First-principles data

crystal; space group; case; functional; remark; result
adsorbed CH3CHCH3 → adsorbed CH3CCH3 + adsorbed H on θ-CuAl2(101) with Al/Cu termination; -; -; harmonic transition-state theory on optB88-vdW//rev-vdW-DF2; the same calculation in rev-vdW-DF2 missed its lab check on barriers; "log10 kf(200 °C) in s⁻¹ -0.2; log10 kf(300 °C) in s⁻¹ 2.0; log10 kf(400 °C) in s⁻¹ 3.6; log₁₀(k_−1/s⁻¹), reverse step, per site with θ = 1 for each reacting adsorbate, T = 300 °C 7.2"
the reaction SiI3OC(CH3)(CHC(CH3)(O))* → acac* + SiI3* on Ni/Si-terminated NiSi(010) (axes b < a < c); -; acac: acetylacetonate; RPBE//rev-vdW-DF2; "a lower, chelated state may have been missed; it probably has a faster way to split; may include a sideways shift of the top layer, which this method favours; only an estimate, as no saddle converged; the top lies below the separated reactants or products"; transition-state energy relative to the adsorbed reactant -0.06 eV
amorphous Hf2Si2O5N2; -; one He atom, at one cell's lowest site, centred 2.6 Å from the nearest atom of the undisturbed glass, closest contact He to O 2.64 Å, at rest; r2SCAN+rVV10; a learned potential made the glass; "QTAIM charge of He -0.02 e; Δr_max of the host atoms 0.05 angstrom; glass strain energy 0.00 eV"
α-quartz silica; -; interstitial Na atom complexed with a substitutional Al impurity at the Si site (Na_i–Al_Si), charge -1, spin 1/2, about C1 symmetry, nucleus: Na with 6 O at 2.19 to 2.43 Å, part of the defect, 2.7 Å from the atom with the most spin; HSE06; this charge is never the stable one; "²³Na quadrupolar coupling constant CQ -4.09 MHz; EFG asymmetry parameter η 0.65; local spin population from Voronoi analysis 0.003 electrons; s-projected spin magnetization within the atom's PAW sphere 0.001 electrons"
clean Si(100) surface with the p(2×2) buckled-dimer reconstruction; -; one impact of a neutral 25 eV Kr atom, normal incidence, impact parameter 1.79 Å to a topmost Si and 0.84 Å to a second Si 1.4 Å below the top, T = 0 K; PBEsol on r2SCAN geometries; "not checked against measurements; not converged with the k-mesh; one trajectory, not a mean"; reaction energy for initial slab + free projectile → relaxed slab + outgoing species at rest 1.49 eV
gas-phase dissociative ionization e⁻ + SbCl2(OtBu) → SbCl2 + OtBu⁺ (rearranged) + 2 e⁻; -; -; ωB97M-V//ωB97X-D3(BJ); not checked against measurements; Eth (thermochemical, 0 K) 8.92 eV
vitreous GeSe; -; reaction Ge-Ge + HF → Ge-F + H-Ge of one molecule with one Ge-Ge bond, one typical site, d(Ge–Ge) = 2.53 Å, attacked Ge bound to 2 Se + 2 Ge, leaving Ge to 2 Se + 2 Ge, ∠(attacked–leaving–neighbor) = 95°, 108°, 139°; r2SCAN on r2SCAN+rVV10 geometries; "the same calculation in r2SCAN+rVV10 missed its lab check on reaction energies; a learned potential made the glass; other bonds change too"; energy of reaction from the separated gas molecule and glass, negative when energetically favored 0.44 eV
Ge4Se3S; No. 2; substitutional Rh impurity at the Ge site (Rh_Ge), ordered alloy, Wyckoff 2i, site coordination 1 S + 2 Se, d_avg = 2.53 Å; r2SCAN+rVV10 with HSE06 band edges; a charge may not be stable; lowest charge state that is stable -3 e
amorphous phase of In-Ga-Zn-O with 4:1:1 cation stoichiometry; -; "O atom (bonded to 3 In and 1 Ga; 3.29 Å from the defect) at an O vacancy holding one H (charge +1; as H on metal; the missing O was bonded to 2 In, 1 Ga and 1 Zn; nearest metals Ga at 1.9 Å, In at 2.3 Å, Zn at 2.5 Å, In at 2.7 Å and In at 3.9 Å)"; LAK on r2SCAN geometries; "such values missed their lab check; a learned potential made the glass"; ¹⁷O QCC (C_Q) 2.79 MHz
capacitor at V = 0 (film: wurtzite Al0.67Sc0.33N (0001), both electrodes: TiN (111) with Ti termination); -; 8 cation planes thick, ordered alloy with zigzag chains of the rarer cation, rock-salt TiN strained to fit the film, single domain, with 1/3 O added for each outermost cation at its top interface, polarized away from the top interface; r2SCAN+rVV10; "not checked against measurements; the electrode is strained by up to 5.6%; an interface reacted; carriers spilled into the film in r2SCAN+rVV10, so barriers and fields reflect a pinned band edge, not the interface"; out-of-plane polarization at the film center normalized to the bulk value 110 %
amorphous phase of In-Ga-Zn-O with 2:1:3 cation stoichiometry; -; "O atom (bonded to 4 Zn; 3.04 Å from the defect) at interstitial H (charge -1; as H on metal; nearest metals Zn at 1.7 Å, Ga at 1.8 Å, In at 2.6 Å, Ga at 3.0 Å and Zn at 3.0 Å)"; HSE06 on r2SCAN geometries; "such values missed their lab check; a learned potential made the glass; usually not the lowest form at this charge"; ¹⁷O QCC (C_Q) -1.79 MHz
gas-phase dissociative ionization e⁻ + YCp2H → YCp2⁺ + H + 2 e⁻; -; -; ωB97M-V//ωB97X-D3(BJ); not checked against measurements; Eth (thermochemical, 0 K) 7.95 eV
indium gallium arsenide (InGaAs2); -; Ga primary knock-on atom (PKA), CuAu-ordered ZB, knock-on atom with 4 As neighbours, 144-atom box at 0 K, recoil direction [0.33 -1 -0.5], 25° off the nearest bond, undeflected path passing 1.0 Å from the As atom 2.3 Å ahead; r2SCAN molecular dynamics; -; "maximum kinetic energy of any atom other than the PKA at a recoil energy of 6.91 eV 3.0 eV; maximum kinetic energy of any atom other than the PKA at a recoil energy of 8.29 eV 3.7 eV; maximum kinetic energy of any atom other than the PKA at a recoil energy of 9.95 eV 4.4 eV; maximum kinetic energy of any atom other than the PKA at a recoil energy of 10.9 eV 4.8 eV; maximum kinetic energy of any atom other than the PKA at a recoil energy of 11.9 eV 5.2 eV; maximum kinetic energy of any atom other than the PKA at a recoil energy of 14.3 eV 6.2 eV"
amorphous phase of In-Ga-Zn-O with 2:1:2 cation stoichiometry; -; Zn atom (bonded to 4 O at 1.92 to 2.04 Å), defect-free, melt-quenched sample 5; LAK on r2SCAN geometries; "such values missed their lab check; a learned potential made the glass"; C_Q (e²qQ/h) of ⁶⁷Zn 20.8 MHz
gallium aluminum phosphide (GaAl3P4); No. 215; substitutional Ba impurity at the Al site (Ba_Al), ordered alloy; HSE06; "a lower state may be missing; not checked against measurements"; "charge-state transition level (+1/0) referenced to the VBM 0.52 eV; charge-state transition level (+1/0) under the CBM 1.79 eV; charge-state transition level (0/-1) referenced to the VBM 1.05 eV; charge-state transition level (0/-1) under the CBM 1.25 eV"
IrO2; P42/mnm; B migration by the interstitial mechanism, in the fastest direction, along [001]; r2SCAN+rVV10 + harmonic transition-state theory on rescaled r2SCAN geometries and vibrations; "not checked against measurements; most of the impurity would be trapped at vacancies, so a measured diffusivity would be lower"; "log₁₀ D (D in m²/s) at 100 °C -27.0; log₁₀ D (D in m²/s) at 400 °C -17.7; log₁₀ D (D in m²/s) at 800 °C -13.3; activation energy for diffusion from the Arrhenius slope at 400 °C 1.55 eV; log₁₀ of the diffusivity prefactor in m²/s at 400 °C -6.0"
the gas-phase ligand exchange RuH(O)F3 + SiH4 → RuH2(O)F2 + SiH3F; -; -; ωB97X-D3(BJ); a species has a lower, rearranged form; "ΔS_rxn at 298 K and 1 bar 16.9 J/(mol K); ZPE contribution to the enthalpy of reaction 2.7 kJ mol⁻¹"
hydroxylated wurtzite ZnO(10-10) (OH_t 3.0 nm⁻², OH_br 3.0 nm⁻², H2O 3.0 nm⁻²); -; "Si atom (in C3H9Si; bonded to 3 C, and to O of the surface) of the adsorbed product of the step O-H* + SiMe3(NMe2) → O-SiMe3* + HNMe2, adsorbate coverage of 0.75 per nm²"; HSE06 ΔSCF on r2SCAN+rVV10 geometries; "not checked against measurements; the product may have lower forms"; Si 2p3/2 XPS chemical shift vs. Si bonded to N and 3 C in gas-phase DMATMS -0.76 eV
amorphous In-Ga-Zn oxide (In:Ga:Zn = 1:3:2); -; "Ga atom (bonded to 4 O; 3.13 Å from the defect) at an O vacancy holding two H (charge +2; as one H on metal and a hydroxyl; the missing O was bonded to 1 Ga and 3 Zn; nearest metals Zn at 1.8 Å, Zn at 1.9 Å, Ga at 2.2 Å, Zn at 2.9 Å and Ga at 3.3 Å)"; HSE06 on r2SCAN geometries; "such values missed their lab check; a learned potential made the glass"; ⁷¹Ga quadrupole coupling C_Q (eQV_zz/h) -20.8 MHz
a-Si3N4 with 4.3 NH2/nm² and 4.3 NH/nm²; -; "etch step (*N)2Si(OH)2 + H2O(g) → (*N)Si(OH)3 + *NH (H2O breaking the Si-N back bond; once the site has reacted with 1 H2O), 1.16 nm² slab cell, reaction at the Si with starting bonds of 1.65 and 1.66 Å to O and 1.74 and 1.74 Å to N, of which the 1.74 Å one is cleaved"; r2SCAN+rVV10; "its edge-sharing tetrahedra may be unusually reactive; one patch of a glass that a learned potential made; one site of one small amorphous model; the surface is metastable, as it has a lower form"; change in outward dipole moment per cell from the initial surface to the adsorbed products -0.25 e Å
4H-silicon carbide; -; substitutional Ta impurity at the C site (Ta_C), 4H structure, tantalum relaxes away from the quasi-cubic carbon site to resemble an interstitial next to a vacancy, net charge +3, 1 × 10^20 defects/cm^3, ignoring scattering by free carriers, mean over all directions; PBEsol (partly with r2SCAN force constants) + T-matrix and Boltzmann transport; "the same calculation in r2SCAN missed its lab check on dopants that give free carriers; from a small supercell, whose images affect the defect strongly"; LTC at 300 K with the defect modelled solely by its mass difference ΔM 127 W/m·K
polar Pca2₁ HfO2 containing Gd on 6.25% of cation sites together with compensating O-site vacancies on 1.56% of O sites; -; εxx = εyy = +2% referred to the polar phase's (001) plane, this phase's own lowest-energy orientation, one SQS realization, Hf30Gd2O63; r2SCAN+rVV10; -; "average Bader charge of Gd 2.20 e; average Bader charge of Hf 2.73 e; average Bader charge of O -1.37 e"
the aqueous cleavage of the Mo-O bond of MoO2(OH)-OMoO2OH (a cluster model of MoO3) by F⁻; -; 3 further explicit waters, etchant at 1 mol/L, a path on which the metal first binds the new group; LC-ωPBE-D3(BJ)/SMD//B3LYP-D4; "this method missed its lab check; the change with temperature is unreliable; the metal has fewer neighbors than in many solids, so may react far more easily than its film; the metal may hold too few waters; ωB97M-V's barriers on metals are below measured ones; forms with a further bridge, which can be much lower, were left out"; common logarithm of the transition-state theory (TST) rate per bond per second in 1 molar etchant at 80 °C 8.1
hydroxylated monoclinic ZrO2(001), with 7.5 bridging OH per nm²; -; "C atom (in C6H18N3Zr; bonded to 3 H and N; one of 6 alike) of the adsorbed product of the step O-H* + Zr(NMe2)4 → O-Zr(NMe2)3* + HNMe2, coverage 0.93 per nm²"; r2SCAN on r2SCAN+rVV10 geometries; the product may have lower forms; "net Bader charge of the carbon atom in the ground state 0.43 e; Q_Bader of C (final state, incl. core-hole charge) -0.73 e; adsorbate Bader electron gain in the core-hole state (overstates charge transfer) 0.12; highest minus lowest initial-state C 1s core-level shift (CLS) among like atoms 0.48 eV"
GaSb (space group F-43m) doped with 5.5×10²⁰ cm⁻³ Mg occupying 3.12% of the Ga sublattice; -; non-SOC calculation, ordered array of charge-neutral dopants, undoped r2SCAN+rVV10 cell parameters; LAK on r2SCAN geometries; not checked against measurements; impurity scattering potential for holes (rms matrix element times cell volume) at q = 0.52 Å⁻¹ and 0.30 eV from the valence band edge 51 eV Å³
Si-N bond-breaking reaction in wet etching of silicon nitride by aqueous H3PO4 plus H3O⁺ (cluster model Si(NH2)2(OH)-NH2); -; with 3 extra water molecules treated explicitly, 1 mol L⁻¹ preassembled etchant, via an associative pathway; r2SCAN-D4/SMD//B3LYP-D4; "this method missed its lab check; no saddle was found, so a constrained structure stands in for it"; free energy of the Si–O bond-forming transition state TS1 relative to the isolated reactants at 25 °C -26.7 kJ mol⁻¹
C; Fd-3m; Cd on C's site, charge -1, spin 1/2, about C3v symmetry, nucleus: C with 4 C at 1.49 to 1.56 Å, 1.49 Å from the atom with the most spin, mean of 3 alike; r2SCAN on HSE06 geometries; -; local spin population from Voronoi analysis -0.003 electrons
reaction Si3H8* → SiH3SiH2* + SiH3* on Si-terminated PtSi(011) (axes b < a < c) precovered with 5.1 F per nm²; -; supercell area of 1.58 nm²; r2SCAN+rVV10//rev-vdW-DF2; "the same calculation in rev-vdW-DF2 missed its lab check on clean surfaces' barriers; the barrier may be too high, as the path starts above the reactants' lowest state; the surface itself rearranges; the layer rearranges into a higher form than its reference, and a lower one may exist; the clean surface was searched harder than the layer"; transition-state destabilisation relative to the clean surface, both energies referenced to the gas (positive = less stable) 3.15 eV
amorphous In2O3; -; "O atom (bonded to 2 In; to 3 In without the defect; 1.49 Å from the defect) at interstitial H (charge -1; as a hydroxyl; nearest metals In at 2.3 Å, In at 2.7 Å, In at 2.7 Å, In at 2.8 Å and In at 3.1 Å)"; r2SCAN; "such values missed their lab check; a learned potential made the glass; it may ionize in a larger cell; metals trap two of the electrons, and in HSE06 such forms are almost never as stable as charge +1; includes a lasting rearrangement of the glass"; "¹⁷O QCC (C_Q) -4.24 MHz; EFG asymmetry parameter η 0.56"
wurtzite AlN; P63mc; Hf on Al's site next to interstitial H, charge -1, spin 1/2, about C1 symmetry, nucleus: Al with 4 N at 1.88 to 1.90 Å, 3.2 Å from the atom with the most spin; PBEsol on HSE06 geometries; the isotropic part lacks core polarization; "²⁷Al isotropic hyperfine coupling constant 34.8 MHz; ²⁷Al anisotropic hyperfine constant b (A∥ = a + 2b) 0.94 MHz"
zinc-blende aluminum arsenide; No. 216; substitutional Sn impurity at the Al site (Sn_Al), charge +1, atom: As with 3 Al at 2.47 Å and 1 Sn at 2.60 Å, 2.6 Å from the defect; r2SCAN ΔSCF; "such values missed their lab check; one k-point can split like atoms by about 0.3 eV"; "As 3d core-level binding energy shift from the defect-free crystal 0.64 eV; initial-state component of the arsenic 3d XPS chemical shift, referenced to the defect-free host 0.76 eV; final-state term of the As 3d CLS (referenced to the defect-free bulk) -0.12 eV"
Si (Fd-3m) with V on 3.12% of the Si sites (1.5×10²¹ cm⁻³); -; periodic array of neutral dopants, at the undoped r2SCAN lattice, no spin-orbit coupling; r2SCAN; "not checked against measurements; its carriers are neither clearly free nor bound; the valence band edge is ill-defined"; "first moment of the majority-spin V d-derived conduction-band level, measured from the VBM 1.30 eV; bottom of the majority-spin V d level in the conduction band, above the valence band edge 0.91 eV; upper band edge of the majority-channel V d states in the conduction band relative to the VBM 1.95 eV; filling of the majority-spin V d level in the conduction band 0.0 %; V weight of the majority-spin V d level in the conduction band 53 %"